- RbKPb2Sb2 (space group P3m1): r2SCAN+rVV10 number of electrons in occupied 4p states per Rb atom 6.0, occupied Rb 4p band centre relative to the VBM -12.41 eV, number of electrons in occupied 3p states per K atom 6.0, occupied K 3p band centre relative to the VBM -15.06 eV, number of electrons in occupied 6s states per Pb atom 1.8, occupied Pb 6s band centre relative to the VBM -8.44 eV
- triclinic V5Sb(PO4)6 (space group P1, #1): r2SCAN+U number of electrons in occupied 3d states per V atom 3.0, occupied V 3d band centre relative to the VBM -2.77 eV, number of electrons in occupied 5s states per Sb atom 1.8, occupied Sb 5s band centre relative to the VBM -6.45 eV, number of electrons in occupied 5p states per Sb atom 1.3, occupied Sb 5p band centre relative to the VBM -5.91 eV